First-principles data

amorphous InGaZnO4 surface at a coverage of 6.9 OH per nm², surface Zn atom (bonded to 4 O; 1.9 Å below the adsorbate-free surface's top heavy atom) beside reacted TaCl5 (split into Cl4Ta (on In and O) and Cl (on Ga)), surface coverage 0.86 nm⁻² by r2SCAN on r2SCAN+rVV10 geometries (remark: one small patch, and a learned potential made the glass; the surface is metastable, as it has a lower form; other products may be lower) -> Bader charge of Zn (ground state) 1.33 e, Bader charge of Zn (with the core hole, counting its charge) 1.93 e
clean TiN(100), reaction acetone → C3H5O* + H* (by C-H scission, on the surface's metal atoms), lateral cell area 1.16 nm², under 10 Pa of gas by transition-state theory on optB88-vdW//r2SCAN+rVV10 (remark: r2SCAN+rVV10 missed its lab check on sticking probabilities; assumes that the H is carried off) -> log10 of the net rate per site in s⁻¹, ignoring competing reactions (150 °C) 2.3, log10 of the net rate per site in s⁻¹, ignoring competing reactions (250 °C) 1.7, log10 of the net rate per site in s⁻¹, ignoring competing reactions (350 °C) 1.4, log10 of the net rate per site in s⁻¹, ignoring competing reactions (450 °C) 1.2
a rearranged form of hydroxylated hexagonal La2O3(0001), with OH, after adsorbing 5.0 HCl per nm², 1.20 nm² cell by r2SCAN+rVV10 (remark: a rebuilt layer, which a real surface needn't reach) -> mean Bader charge before the modification (lifted surface La bonded to 3 Cl of the added atoms) 2.15 e, mean Bader charge after the modification (lifted surface La bonded to 3 Cl of the added atoms) 2.15 e, mean length of the intact back bonds to O before the modification (lifted surface La bonded to 3 Cl of the added atoms) 2.470 Å, mean length of the intact back bonds to O after the modification (lifted surface La bonded to 3 Cl of the added atoms) 2.510 Å
tetragonal (P42/nmc) Hf0.5Zr0.5O2 with Y on 18.8% of the cation sites and compensating vacancies on 4.69% of the O sites, stress-free, one quasi-random Hf13Zr13Y6O61 cell by r2SCAN+rVV10 (remark: the tetragonal cell is distorted, and is tetragonal only on average; nearer to cubic than to tetragonal) -> volume per cation site 33.79 Å³
reaction Co(CO)3(NO)(g) + 2/3 Si3H8(g) → CoSi2(s) + 3 CO(g) + 1/6 H2(g) + NH3(g) + H2O(g) by rev-vdW-DF2 (remark: this method missed its lab check, putting depositions too far uphill) -> electronic reaction energy -2.25 eV, reaction free energy with each gas at 1 bar (200 °C) -4.07 eV, reaction free energy with each gas at 1 bar (300 °C) -4.49 eV, reaction free energy with each gas at 1 bar (400 °C) -4.90 eV
α-molybdenum ditelluride, Si at an interstitial site, μi = μi(pure element) for every species by rev-vdW-DF2 with HSE06 band edges (remark: a lower state may be missing; not checked against measurements) -> formation energy with Fermi level in mid gap 1.06 eV, most stable charge with Fermi level in mid gap 0.00 e
CH3OH* on Ru(10-11) by detailed balance with unit sticking on rev-vdW-DF2 (remark: this method missed its lab check on binding energies) -> log10 of the desorption rate constant in s⁻¹ (200 °C) 7.9, log10 of the desorption rate constant in s⁻¹ (300 °C) 9.2, log10 of the desorption rate constant in s⁻¹ (400 °C) 10.2
amorphous SiO2 with 4.1 OH per nm², reaction Mo(cht)(CO)3 → Mo(cht)(CO)2* + CO (Mo(cht)(CO)3 = tricarbonyl(cycloheptatriene)molybdenum) at a full inhibitor layer of trimethoxy(propyl)silane (bound by Si(nPr)(OMe)3 + H* → SiC5H13O2* + CH4O; 2.8 per nm²), less one molecule per cell,, 1.45 nm² cell by r2SCAN+rVV10 (remark: not checked against measurements; from a constrained structure, not a true saddle; one patch of a glass that a learned potential made; the slab has a lower form) -> transition-state energy (relative to the separated reactants) 0.53 eV, activation barrier (from the adsorbed state) 1.48 eV, shift of the transition-state energy by the inhibitor (inhibited less uninhibited surface, each at its best site) -0.15 eV
TiSi2 (Strukturbericht C54), (011) twin boundary, P on Si site, one solute per 1.13 nm² of boundary, lattice parameters ordered a < b < c by PBEsol (remark: not checked against measurements; the fracture surfaces are metastable) -> Rice-Wang change in the work of separation per solute atom (negative if embrittling) (solute left where the cleavage finds it) -0.40 eV
the Σ57 (871)[-111] symmetric tilt grain boundary in bcc Ta by PBEsol + spin-orbit coupling + Landauer transport (remark: the same calculation in r2SCAN missed its lab check) -> specific resistance 0.437 fΩ m², mean electron reflection probability 43.4 %, Landauer conductance per area 0.9918 ×10¹⁵ S/m²
unsupported 3-cation-layer HfO2 (111) slab cleaved from the monoclinic P21/c phase, 2 F in place of one O, substitution density 4 per 49 Å² on each surface by r2SCAN+rVV10 (remark: not checked against measurements; the k-mesh can miss a band edge) -> ionisation energy (mean of both faces) 9.92 eV, electron affinity (mean of both faces) 4.90 eV, calculated band gap (counting any surface states) 5.02 eV
cubic yttrium oxide (Ia-3), F substituting for O next to F substituting for O, global-minimum configuration found for each charge state by HSE06 (remark: not checked against measurements) -> lowest principal value of the elastic dipole (positive if it expands the crystal) (charge 0) 3.8 eV, middle principal value of the elastic dipole (positive if it expands the crystal) (charge 0) 5.4 eV, highest principal value of the elastic dipole (positive if it expands the crystal) (charge 0) 6.4 eV
AlMeCl2 adsorbed on bare α-Al2O3(0001), coverage 0.73 per nm², intact by RPBE-D3//r2SCAN+rVV10 (remark: not checked against measurements; counts from the monomer, though the vapour can be largely dimers) -> adsorption energy (negative if bound) -4.43 eV
pair of neutral Mg and Lu atoms in vacuum, lowest state found, impact parameter b = 0, vs. Ecm by scalar-relativistic Hartree-Fock (remark: not checked against measurements) -> distance of closest approach (at 1000 eV) 0.534 Å, distance of closest approach (at 3000 eV) 0.3675 Å
MoSi2-type PdZr2, r²SCAN geometry by r2SCAN + spin-orbit coupling + Boltzmann transport with a constant mean free path (remark: the same calculation in r2SCAN missed its lab check) -> apparent carrier density from the size of the mean Hall coefficient at 295 K 4.57 ×10²² cm⁻³, Hall mobility at 295 K per nm of mean free path 1.07 cm²/(V s)
pair of neutral H and Cu atoms in vacuum, pair energy minus the sum of the isolated-atom energies, lowest state found by scalar-relativistic r2SCAN (remark: not checked against measurements) -> interaction energy (0.25 Å apart) 398.3 eV, interaction energy (0.3 Å apart) 255.0 eV, interaction energy (0.35 Å apart) 168.4 eV, interaction energy (0.4 Å apart) 114.5 eV, interaction energy (0.45 Å apart) 79.86 eV, interaction energy (0.5 Å apart) 56.88 eV
zinc-blende GeSi, P substituting for Ge, ordered host, 1×10²⁰ defects per cm³ in charge state +1, at 300 K, within the RTA, excluding free-carrier scattering by r2SCAN + T-matrix and Boltzmann transport (remark: this method missed its lab check on dopants that give free carriers; the real, disordered material conducts heat much less well) -> phonon frequency (below which 50% of the heat is carried) 1.8 THz, phonon mean free path (below which 50% of the heat is carried) 950 nm
pristine Co(0001), reaction SiMe2(NMe2)2 → SiMe2(NMe2)* + NMe2* (SiMe2(NMe2)2 = bis(dimethylamino)dimethylsilane), supercell area of 0.84 nm² by rev-vdW-DF2//r2SCAN+rVV10 (remark: not checked against measurements) -> reaction energy (from the separated reactants to the adsorbed products, with the surface annealed) -1.18 eV
a shorted capacitor of tetragonal (P4mm) BaTiO3 (001) between SrO-ended SrIrO3(001) electrodes, 17 cation planes thick, ending in TiO2, cubic perovskite SrIrO3 strained to fit the film, abrupt single-domain model by PBEsol on r2SCAN+rVV10 geometries (remark: not checked against measurements; a band edge may be pinned at the Fermi level) -> out-of-plane electric field in the film (negative if it opposes the polarization) -1.8 MV/cm
elementary step CH3CHCH2* + * → CH2CHCH2* + H* on Rh(211) by rev-vdW-DF2 -> C-H distance in the transition state (breaking bond) 1.38 Å, magnitude of the transition state's imaginary frequency (rigid slab) 503 cm-1, net Bader charge on the adsorbate in the transition state -0.04 e, zero-point correction to the forward barrier -0.11 eV
aq. reaction producing GeF(GeH3)3 + GeH4 from HF + Ge(GeH3)4, 1 molar in pure water, molecules treated as undissociated, explicit solvent omitted by r2SCAN-D4/SMD//B3LYP-D4 (remark: checked against only a few measurements; the continuum hydrates HF too weakly) -> Gibbs energy of reaction at 25 °C -10.9 kJ/mol
gas-phase ligand exchange via proton transfer TaF5 + HN(CH3)2 → Ta(N(CH3)2)F4 + HF by PW6B95-D3(BJ)//ωB97X-D3(BJ) (remark: the same calculation in ωB97M-V missed its lab check on transition metals' reaction enthalpies) -> reaction enthalpy at 298 K 46.1 kJ/mol
tetragonal (P42/nmc) HfO2 with Ce on 6.25% of the cation sites, clamped to the polar phase's (001) plane at 0% biaxial strain, in its own lowest orientation, one quasi-random Hf30Ce2O64 cell by PBEsol (remark: not checked against measurements) -> mean optical permittivity 5.35
TiO2(101) (anatase, clean surface), ordered monolayer of the carboxylic acid C3H6O2 (R-COOH → RCOO* + H*, R = ethyl, H* on a surface anion) by r2SCAN+rVV10 on rev-vdW-DF2 geometries (remark: this kind of calculation missed its lab check; at one density or more, protons moved, so the layer isn't quite the equation's product) -> packing density with the lowest energy per molecule (out of 2.58, 3.45 and 5.17) 2.58 molecules/nm²